r²SCAN+rVV10 run on Cd(NO3)Br (space group Pna21) finished: calculated minimum direct band gap = 3.60 eV
r²SCAN, at 0 K, by one route run on monoclinic RbAlTiO₄ (space group No. 5) finished: Ps = 0.0 μC/cm²
DFT (r2SCAN) run on tetragonal CuAlSi₂P₄ (space group No. 82) finished: crystallographic density Dx = 3.04 g cm⁻³, decomposition energy (negative if stable) = -14 meV/atom, cohesive energy = 4.20 eV/atom
hybrid DFT (HSE06) run on rhombohedral TlNbWO₆ (space group No. 160) finished: calculated energy gap = 1.87 eV
DFT-PBE run on orthorhombic MnAs₂ (space group No. 58) finished: heat of formation = -0.19 eV/atom
r²SCAN, averaged at 300 K run on BaMnZnP2 (space group I-4m2) finished: average hole effective mass = 0.48 m_0
r²SCAN+rVV10 run on Y4C2I5 (space group C2/m) finished: crystallographic density Dx = 5.39 g cm⁻³, decomposition energy (negative if stable) = 22 meV/atom, cohesive energy = 4.90 eV/atom, total density of states (TDOS) at EF = 0.16 per eV per atom
r²SCAN+rVV10 run on CaTeO3 (space group P21/c) finished: heat of formation = -2.16 eV/atom; vs experiment: CaTeO3 (phase not stated): formation enthalpy = -1123 kJ/mol, or -2.328 eV/atom